DFT results

interstitial H at the (113) twin boundary in C54 TiSi2, 2.79 solute atoms per nm², with a the shortest axis and c the longest / r2SCAN / nearest-neighbor H-Si distance (shortest): 1.81 angstrom / nearest-neighbor H-Ti distance (shortest): 1.84 angstrom / Bader charge of the H solute: -0.61 e / change in grain boundary normal expansion with respect to the clean boundary: 0.03 angstrom
orthorhombic ZrSi2 (space group No. 63), interstitial H (H_i) diffusion, at the energy maximum along the (010) in-plane migration path, 2 Si and 1 Zr around H / r2SCAN / shortest H-Si interatomic distance: 1.65 angstrom / shortest H-Zr interatomic distance: 1.93 angstrom / distance from H to the nearest ideal Si lattice site: 1.52 angstrom / H jump distance: 1.28 angstrom